At the r2SCAN level, CsCl-type IrAl shows a v_F (rms) of 7.39 10⁵ m/s, an ω_p,a of 4.38 eV, a plasma energy along the b direction of 4.38 eV and a c-axis plasma frequency of 4.38 eV.